Computed values

AuAl$_{2}$ (purple plague) (Fm-3m), bound B–vacancy pair, with the vacancy on the Au site, by r2SCAN (remark: not checked against measurements; the lowest interstitial has a host atom off its site, which may take a high barrier to reach) -> base-10 logarithm of the number of vacancies per host atom needed to bind half of the boron atoms at 100 °C -51.9, base-10 logarithm of the number of vacancies per host atom needed to bind half of the boron atoms at 400 °C -28.6, base-10 logarithm of the number of vacancies per host atom needed to bind half of the boron atoms at 800 °C -17.8